DFT results

When Be on Ga's site next to Fe on Ga's site in wurtzite GaN [P63mc] (charge -1, spin 5/2, about C1 symmetry, nucleus: Ga with 4 N at 1.93 to 1.96 Å, 3.22 Å from the atom with the most spin) is calculated with r2SCAN on HSE06 geometries, the ⁶⁹Ga quadrupole coupling constant is -3.05 MHz and the net unpaired spin inside the atomic Voronoi polyhedron is 0.011 electrons.